DFT results

formula  space group  system  functional  remark  result  experiment
MgZrTiO5  C2/m  (100) surface, 10.0 Å film  r²SCAN  -  valence band maximum below the vacuum level 7.47 eV  -
ZnAu₁₁Ba  #12  -  AM05  doubtful: it includes the strain energy of another functional's geometry  ΔHf -0.21 eV/atom  -
Al₃RhLa₃Ge₂  #189  -  HISS  -  calculated Eg 0.00 eV  -
γ-WO₃  -  sodium substituting for tungsten (Na_W) (site 2 of 2), substituted fraction x = 1/8  HSE06  -  calculated widest band gap in the vicinity of the Fermi level 2.014 eV; calculated highest occupied to lowest unoccupied eigenvalue gap 2.014 eV; net magnetic moment of the simulation cell (spin only) 3 Bohr magnetons; maximum spin magnetic moment on a single atom 1.129 Bohr magnetons  undoped WO3 (P21/c): band gap 2.6 eV
Cu₃Ni₂Mg  #12  -  rev-vdW-DF2  -  density of states within about 0.4 eV of the Fermi energy 0.623 states/eV per atom  -
VLiSi₂O₆ pyroxene  -  (001) facet, 9.9-Å-thick slab  MVS  -  valence band maximum below the vacuum level 5.18 eV  -
L12 Co₃V  -  manganese substituting for vanadium (Mn_V), substituted fraction x = 1/8  PBEsol  -  density of states within about 0.4 eV of the Fermi energy 1.083 states/eV per atom; spin polarization around the Fermi energy 11.29 %; net magnetic moment of the simulation cell (spin only) 0.592 Bohr magnetons; maximum spin magnetic moment on a single atom 1.482 Bohr magnetons  -
AlIn₇  #225  magnesium substituting for indium (Mg_In) (next to 12 In), substituted fraction x = 1/28  r²SCAN  -  cell parameter a 9.261 Å; average distance from the impurity site to the 12 nearest atoms 3.228 Å; volume change per atom -1.274 %  -
Cm3CdO4  R-3m  neutral Cd vacancy, 32-atom cell  PBEsol+SOC  doubtful  density of states within about 0.4 eV of the Fermi energy 0.496 states/eV per atom  -
Cd₃Gd  #194  -  PBEsol  -  average volume per atom 22.8 Å^3/atom  -
Al₂CuRu₃  #164  (11-20) facet, 4.2-Å-thick slab  PBEsol  -  calculated Eg 0.00 eV  -
Ti₄La₃O₁₂  #38  -  WC  -  density of states within about 0.4 eV of the Fermi energy 0.243 states/eV per atom  -
Ti4Sn2CP  P-3m1  Si substituting for C, 1 in 4  PET-OMat-S (machine-learned potential)  -  substitution energy 1.61 eV  -
MnInF₃  #40  (100) facet, 4.1-Å-thick slab  HSE06  not the ground state  surface energy γ 0.17 J/m2  -
kagome-staircase V₂Ni₃O₈  -  lithium substituting for vanadium (Li_V), substituted fraction x = 1/4  r²SCAN  -  net magnetic moment of the simulation cell (spin only) 10 Bohr magnetons; maximum spin magnetic moment on a single atom 1.630 Bohr magnetons  -
RhAgCaH₆  #216  neutral silver vacancy defect (Vac_Ag), supercell size: 72 atoms, reference: pure elements  revTPSS  doubtful: it includes the strain energy of another functional's geometry  E_form 1.79 eV  -